- Y5Cr2C7 (space group Cmmm): r2SCAN Y 4d orbital occupancy per atom 2.0, DOS-weighted average of E − E$_F$ over occupied Y 4d states -3.18 eV, Cr 3d orbital occupancy per atom 4.8, DOS-weighted average of E − E$_F$ over occupied Cr 3d states -2.41 eV, C 2p orbital occupancy per atom 3.2, DOS-weighted average of E − E$_F$ over occupied C 2p states -3.53 eV
- Sr2MgRh4P3 (space group P-4m2): r2SCAN Rh 4d orbital occupancy per atom 8.6, DOS-weighted average of E − E$_F$ over occupied Rh 4d states -2.81 eV, P 3p orbital occupancy per atom 3.8, DOS-weighted average of E − E$_F$ over occupied P 3p states -4.29 eV
- tetragonal Zr$_2$TaAl$_2$ (space group #127): r2SCAN Zr 4d orbital occupancy per atom 3.2, DOS-weighted average of E − E$_F$ over occupied Zr 4d states -1.41 eV, Ta 5d orbital occupancy per atom 3.8, DOS-weighted average of E − E$_F$ over occupied Ta 5d states -1.20 eV, Al 3p orbital occupancy per atom 2.4, DOS-weighted average of E − E$_F$ over occupied Al 3p states -2.02 eV
- tetragonal AgAu$_7$Ga$_2$Sn$_2$ (space group #139): r2SCAN Ga 4p orbital occupancy per atom 2.0, DOS-weighted average of E − E$_F$ over occupied Ga 4p states -3.47 eV, Sn 5s orbital occupancy per atom 1.7, DOS-weighted average of E − E$_F$ over occupied Sn 5s states -6.88 eV, Sn 5p orbital occupancy per atom 2.4, DOS-weighted average of E − E$_F$ over occupied Sn 5p states -3.29 eV